{"formula": "defect chalcopyrite cadmium indium telluride", "xc": "r²SCAN", "calculated density [g/cm3]": 5.56, "signed distance to the hull of all other phases (positive above) [meV atom⁻¹]": -18, "cohesive energy [eV per atom]": 2.64, "observed": "density = 5.9 g/cm³ (defect chalcopyrite)"}
{"formula": "GaAuSm", "sg": "Pnma", "xc": "r²SCAN", "calculated density [g/cm3]": 10.79, "signed distance to the hull of all other phases (positive above) [meV atom⁻¹]": 22, "Fermi-level density of states [per eV per atom]": 0.48}
{"formula": "Sn4S5", "sg": "I4/m", "xc": "r2SCAN+rVV10", "calculated density [g/cm3]": 4.87, "signed distance to the hull of all other phases (positive above) [meV atom⁻¹]": 105, "cohesive energy [eV per atom]": 3.67, "Fermi-level density of states [per eV per atom]": 0.37}
{"formula": "Ta2ZrN", "sg": "P4/nmm", "xc": "r2SCAN+rVV10", "calculated density [g/cm3]": 12.69, "signed distance to the hull of all other phases (positive above) [meV atom⁻¹]": 37, "cohesive energy [eV per atom]": 7.85, "Fermi-level density of states [per eV per atom]": 0.61}
{"formula": "Ti3Sb", "sg": "I4/mcm", "xc": "r²SCAN", "calculated density [g/cm3]": 6.05, "signed distance to the hull of all other phases (positive above) [meV atom⁻¹]": 78, "cohesive energy [eV per atom]": 4.52, "Fermi-level density of states [per eV per atom]": 0.72}
{"formula": "Y2Ge2O7", "sg": "P41212", "xc": "r²SCAN", "calculated density [g/cm3]": 5.00, "signed distance to the hull of all other phases (positive above) [meV atom⁻¹]": 17, "cohesive energy [eV per atom]": 6.07}
{"formula": "Ir5MgSc6", "sg": "Immm", "xc": "r²SCAN", "calculated density [g/cm3]": 10.14, "signed distance to the hull of all other phases (positive above) [meV atom⁻¹]": 15, "cohesive energy [eV per atom]": 6.09, "Fermi-level density of states [per eV per atom]": 0.35}
{"formula": "spinel nickel germanate", "xc": "r²SCAN", "calculated density [g/cm3]": 6.07, "signed distance to the hull of all other phases (positive above) [meV atom⁻¹]": -47, "cohesive energy [eV per atom]": 5.01}
{"formula": "TaPbSe2", "sg": "P-6m2", "xc": "r2SCAN+rVV10", "calculated density [g/cm3]": 9.90, "signed distance to the hull of all other phases (positive above) [meV atom⁻¹]": 61, "cohesive energy [eV per atom]": 4.92, "Fermi-level density of states [per eV per atom]": 0.36}
{"formula": "Y5Sb4S", "sg": "I4/m", "xc": "r²SCAN", "calculated density [g/cm3]": 5.67, "signed distance to the hull of all other phases (positive above) [meV atom⁻¹]": 22, "cohesive energy [eV per atom]": 4.92, "Fermi-level density of states [per eV per atom]": 0.21}
{"formula": "Ac3N2", "sg": "R-3m", "xc": "r²SCAN", "calculated density [g/cm3]": 8.96, "signed distance to the hull of all other phases (positive above) [meV atom⁻¹]": 32, "cohesive energy [eV per atom]": 5.03, "Fermi-level density of states [per eV per atom]": 0.64}
{"formula": "MgAg2SiTe4", "sg": "I-4", "xc": "r²SCAN", "calculated density [g/cm3]": 5.17, "signed distance to the hull of all other phases (positive above) [meV atom⁻¹]": 6, "cohesive energy [eV per atom]": 2.99}
{"formula": "Hf3Ru2", "sg": "P4/mmm", "xc": "r²SCAN", "calculated density [g/cm3]": 13.70, "signed distance to the hull of all other phases (positive above) [meV atom⁻¹]": 24, "cohesive energy [eV per atom]": 7.00, "Fermi-level density of states [per eV per atom]": 0.47}
{"formula": "ZnBaAsF", "sg": "P4/nmm", "xc": "r²SCAN", "calculated density [g/cm3]": 5.75, "signed distance to the hull of all other phases (positive above) [meV atom⁻¹]": -25, "cohesive energy [eV per atom]": 3.93}
{"formula": "Fe21Mn2B6", "sg": "Fm-3m", "xc": "r²SCAN", "calculated density [g/cm3]": 7.35, "signed distance to the hull of all other phases (positive above) [meV atom⁻¹]": 52, "cohesive energy [eV per atom]": 5.00, "Fermi-level density of states [per eV per atom]": 0.69}
{"formula": "NaAs", "sg": "P21/c", "xc": "r²SCAN", "calculated density [g/cm3]": 3.47, "signed distance to the hull of all other phases (positive above) [meV atom⁻¹]": -27, "cohesive energy [eV per atom]": 2.49}
{"formula": "BiTeO4", "sg": "Cc", "xc": "r2SCAN+rVV10", "calculated density [g/cm3]": 8.05, "signed distance to the hull of all other phases (positive above) [meV atom⁻¹]": -13, "cohesive energy [eV per atom]": 4.04}
{"formula": "WAg2Se4", "sg": "I-42m", "xc": "r2SCAN+rVV10", "calculated density [g/cm3]": 6.38, "signed distance to the hull of all other phases (positive above) [meV atom⁻¹]": 94, "cohesive energy [eV per atom]": 3.88}
{"formula": "TiMnSn4", "sg": "P6222", "xc": "r²SCAN", "calculated density [g/cm3]": 7.33, "signed distance to the hull of all other phases (positive above) [meV atom⁻¹]": 36, "cohesive energy [eV per atom]": 3.60, "Fermi-level density of states [per eV per atom]": 0.43}
{"formula": "Sb2SiTe4", "sg": "R-3m", "xc": "vdW-DF-cx", "calculated density [g/cm3]": 6.27, "signed distance to the hull of all other phases (positive above) [meV atom⁻¹]": 62, "Fermi-level density of states [per eV per atom]": 0.00}
{"formula": "VZrSi", "sg": "P4/nmm", "xc": "r²SCAN", "calculated density [g/cm3]": 5.77, "signed distance to the hull of all other phases (positive above) [meV atom⁻¹]": -68, "cohesive energy [eV per atom]": 5.81, "Fermi-level density of states [per eV per atom]": 0.43}
{"formula": "Ni2IO6", "sg": "Pnnm", "xc": "r2SCAN+U", "calculated density [g/cm3]": 5.78, "signed distance to the hull of all other phases (positive above) [meV atom⁻¹]": 8, "Fermi-level density of states [per eV per atom]": 0.23}
{"formula": "Y4SeS5", "sg": "C2/m", "xc": "r²SCAN", "calculated density [g/cm3]": 3.75, "signed distance to the hull of all other phases (positive above) [meV atom⁻¹]": 86, "cohesive energy [eV per atom]": 5.67}
{"formula": "ZnSc2O4", "sg": "Fd-3m", "xc": "r²SCAN", "calculated density [g/cm3]": 4.38, "signed distance to the hull of all other phases (positive above) [meV atom⁻¹]": 41, "cohesive energy [eV per atom]": 6.17}